According to HSE06 hybrid DFT, the Y–vacancy complex (Y<sub>Zr</sub>–V<sub>O</sub>) in monoclinic ZrO<sub>2</sub> in P2<sub>1</sub>/c (charge 0, spin 1/2, on the O site with 3 Zr at a mean 2.09 Å, about C1 symmetry, nucleus: O with 4 Zr at 2.09 to 2.27 Å, 4.99 Å from the atom with the most spin) has a ¹⁷O isotropic hyperfine coupling constant of -6.47 MHz, a ¹⁷O dipolar hyperfine coupling T (A∥ = a<sub>iso</sub> + 2T) of -1.35 MHz, a ¹⁷O quadrupole coupling constant of -0.72 MHz, a η<sub>Q</sub> of 0.82, a Voronoi spin population of the atom of 0.009 electrons and a s-projected spin magnetization within the atom's PAW sphere of 0.001 electrons.
At the HSE06 hybrid DFT level, the C–La complex (C<sub>Al</sub>–La<sub>Al</sub>) in corundum (Al<sub>2</sub>O<sub>3</sub>) (charge +2, spin 1/2, about C1 symmetry, nucleus: O with 4 Al at 1.85 to 1.98 Å, 4.83 Å from the atom with the most spin) shows a ¹⁷O isotropic hyperfine coupling constant of -3.34 MHz, a ¹⁷O dipolar hyperfine coupling T (A∥ = a<sub>iso</sub> + 2T) of -3.16 MHz, a ¹⁷O quadrupole coupling constant of 2.22 MHz, a η<sub>Q</sub> of 0.52, a Voronoi spin population of the atom of 0.017 electrons and a s-projected spin magnetization within the atom's PAW sphere of 0.001 electrons.
According to DD-PBE0 on HSE06 geometries, the Nb–Sn complex (Nb<sub>Hf</sub>–Sn<sub>Hf</sub>) in monoclinic HfO<sub>2</sub> in P2<sub>1</sub>/c (charge 0, spin 1/2, about C1 symmetry, nucleus: O with 1 Nb at 1.98 Å, 1 Hf at 2.09 Å and 1 Sn at 2.12 Å, 1.98 Å from the atom with the most spin) has a ¹⁷O isotropic hyperfine coupling constant of 3.99 MHz, a ¹⁷O dipolar hyperfine coupling T (A∥ = a<sub>iso</sub> + 2T) of 1.67 MHz and a Voronoi spin population of the atom of 0.017 electrons.
According to DD-PBE0 on HSE06 geometries, the Al–Ta complex (Al<sub>Hf</sub>–Ta<sub>Hf</sub>) in HfZrO<sub>4</sub> in Pc (polar orthorhombic phase, Hf and Zr in alternate (001) planes, charge -1, spin 1/2, about C1 symmetry, nucleus: O with 1 Ta at 2.04 Å, 1 Zr at 2.12 Å and 1 Hf at 2.16 Å, 2.04 Å from the atom with the most spin) has a ¹⁷O isotropic hyperfine coupling constant of 3.98 MHz, a ¹⁷O dipolar hyperfine coupling T (A∥ = a<sub>iso</sub> + 2T) of -3.54 MHz, a ¹⁷O quadrupole coupling constant of 2.51 MHz and a Voronoi spin population of the atom of 0.042 electrons.